Calculated properties

r2SCAN on r2SCAN+rVV10 geometries predicts that a surface N atom (bonded to 2 H and Si, and to Hf of the adsorbate; donating an H bond to N; 0.1 Å above the adsorbate-free surface's top heavy atom; one of 3 alike) beside the adsorbed product of the step Hf-N-H* + AlCl3 → Hf-N-AlCl2* + HCl (earlier: HfCl4 binds at N-H and loses Cl as HCl, then NH3 replaces the grafted group's Cl with NH2, releasing HCl (three times)) on (0001) surface of β-Si3N4 with NH2 and NH coverages of 6.0 and 6.0 nm⁻² (coverage 0.67 per nm²) (remark: the product may have lower forms) has a Bader charge of N (ground state) of -1.63 e, a Bader charge of N (with the core hole, counting its charge) of -1.41 e and a range of the initial-state N 1s shifts over the like atoms (highest less lowest) of 0.41 eV.
r²SCAN gives the complex formed by a Ge dopant on a Ga site and a P dopant on a N site (Ge_Ga–P_N) in GaN (charge +1) a Bader charge of N (mean over 3 atoms 2.4 Å from the defect's centre) of -1.60 e, a Bader charge of Ga (mean over 3 atoms 2.8 Å from the defect's centre) of 1.46 e, a Bader charge of Ga (one atom 3.0 Å from the defect's centre) of 1.63 e, a Bader charge of Ga (mean over 4 atoms 3.3 Å from the defect's centre) of 1.62 e, a Bader charge of Ga (mean over 2 atoms 3.8 Å from the defect's centre) of 1.62 e and a Bader charge of Ga (mean over 2 atoms 4.0 Å from the defect's centre) of 1.62 e.
r²SCAN gives N on Al's site in wurtzite AlN (P63mc) (charge +2) a Bader charge of N (one atom 0.0 Å from the defect's centre) of 0.14 e, a Bader charge of N (mean over 4 atoms 1.6 Å from the defect's centre) of -1.48 e, a Bader charge of Al (mean over 3 atoms 3.0 Å from the defect's centre) of 2.39 e and a Bader charge of Al (mean over 9 atoms 3.1 Å from the defect's centre) of 2.39 e.
r²SCAN gives interstitial N next to interstitial N in monoclinic HfO2 (P21/c) (charge -2, on the O site with 3 Hf at 2.04 to 2.14 Å, atom: N with 1 N at 1.24 Å and 4 Hf at 2.30 to 2.43 Å, part of the defect) a Bader charge of N (ground state) of -0.69 e.
r2SCAN on r2SCAN+rVV10 geometries gives a surface N atom (bonded to 2 H and Si, and to Hf of the adsorbate; level with the adsorbate-free surface's top heavy atom; one of 2 alike) beside intact adsorbed HfCl4 on Si(100)-(2×1), with one NH2 and one H on each dimer, and every NH2 on the same side of the row (coverage 0.85 per nm²) a Bader charge of N (ground state) of -1.62 e and a Bader charge of N (with the core hole, counting its charge) of -1.48 e.
r2SCAN on r2SCAN+rVV10 geometries gives an N atom (bonded to C and N) of intact adsorbed 1,2,4-triazole on dried amorphous SiO2, with strained, exposed Si and 1.4 free OH per nm² (coverage 0.69 per nm²) (remark: one small patch, and a learned potential made the glass; the surface is metastable, as it has a lower form) a Bader charge of N (ground state) of -0.69 e.